{"formula": "Ba3La3As2PSe3", "sg": "Cm", "xc": "DFT (PBEsol)", "remark": "doubtful", "total (electronic + ionic) dielectric constant": 24}
{"formula": "Ti10Ga3As3", "sg": "P-62m", "case": "vanadium dopant on a titanium site (next to 2 As, 3 Ga and 10 Ti), on 1 of 20 sublattice sites", "xc": "r²SCAN+rVV10", "remark": "doubtful", "total spin moment per cell [μB]": 0.135}
{"formula": "Sr3Mg2Al4", "sg": "C2/m", "case": "(110) surface plane, film thickness 8.8 Å", "xc": "HSE06 hybrid DFT", "calculated energy gap [eV]": 0.0}
{"formula": "MnCu4S5", "sg": "I-4", "case": "(100) surface plane, film thickness 12.1 Å", "xc": "BEEF-vdW", "work function Φ [eV]": 5.9}
{"formula": "Zr5Te6", "sg": "P-3m1", "xc": "HSE06 hybrid DFT", "electronic DOS in a window of about ±0.4 eV centered on the Fermi energy [states/eV per atom]": 0.420}
{"formula": "RuCu5", "sg": "C2/m", "xc": "DFT (PBEsol)", "formation enthalpy [eV/atom]": 0.1}
{"formula": "Nb2W3MoC6", "sg": "Pmm2", "xc": "HSE06 hybrid DFT", "electronic DOS in a window of about ±0.4 eV centered on the Fermi energy [states/eV per atom]": 0.369, "isotropic shear modulus μ (Hill approximation) [GPa]": 229.0, "isotropic Young's modulus in the Voigt–Reuss–Hill (VRH) scheme [GPa]": 569.1, "polycrystalline Poisson's ratio ν (Hill average)": 0.243}
{"formula": "Ag3Au3Sn4Sb4", "sg": "P-1", "xc": "DFT (PBEsol)", "cell volume per atom [Å3/atom]": 24}
{"formula": "Ti4W4C5", "sg": "R3m", "case": "oxygen dopant on a carbon site (site 2 of 3), on 1 of 10 sublattice sites", "xc": "DFT (PBEsol)", "electronic DOS in a window of about ±0.4 eV centered on the Fermi energy [states/eV per atom]": 0.499}
{"formula": "CaSb2O4", "sg": "C2/m", "case": "neutral oxygen-site vacancy (site 4 of 4), supercell size: 28 atoms", "xc": "r²SCAN+D3(BJ)", "avg. 1NN radial relaxation around the defect (+ outward, − inward) [Å]": -0.085, "largest host-atom relaxation distance [Å]": 0.348}
{"formula": "Ta5MoIr6", "sg": "Cm", "case": "close dopant pair", "xc": "HSE12+SOC", "remark": "doubtful: it includes the strain energy of another functional's geometry", "binding energy Eb of the defect pair (negative for attraction) [eV]": 0.217}
{"formula": "Ti3Ta2C4", "sg": "C2/m", "xc": "DFT (PBEsol)", "remark": "without LO-TO splitting", "highest optical phonon frequency at Γ [cm^-1]": 722}